Simulation summary

Calculations on MgGaAlO4 (Imma, #74) with r²SCAN yield a bulk modulus of 204 GPa. With r2SCAN+rVV10, we obtain for BaCdTe2 (Pnma, #62) a magnetic moment of 0.0 μB per atom. Calculations on LuSn4 (R-3m, #166) with r²SCAN yield a formation energy of -0.1 eV per atom. Calculations on TlLa2NbMo2O12 (P-1, #2) (temperature: 300) with Boltzmann equation in r2SCAN yield a mean lattice thermal conductivity at 300 K by the Boltzmann equation in r2SCAN of 0.95 W/(m K), a lattice thermal conductivity in its worst direction at 300 K by the Boltzmann equation in r2SCAN of 0.64 W/(m K), a ratio of the best direction's lattice thermal conductivity to the worst's at 300 K by the Boltzmann equation in r2SCAN of 1.79, a mean width of the phonons, as a share of their frequency, in r2SCAN at 300 K of 4.0 % and a share of the lattice thermal conductivity that is tunnelling between modes at 300 K by the Boltzmann equation in r2SCAN of 47.41 %.